rVV10 run on rhombohedral ReLi₂Cl₆ (R3̄, No. 148) (remark: not the ground state) finished: volume per atom = 21.4 Å3/atom
HSE06 run on CaZnCl₄, ultrathin sheet finished: ionization energy = 8.91 eV